Calculated properties

According to r²SCAN, Hf$_{2}$NbAl in Cmcm (ε_[001] = -1%, uniaxial) has a mean atomic volume of 19 Å^3/atom.

According to PET-OMat-S (machine-learned potential), cubic double perovskite Sr$_{2}$AlNbO$_{6}$ (+3% (001) biaxial strain) has a mean atomic volume of 13 Å^3/atom.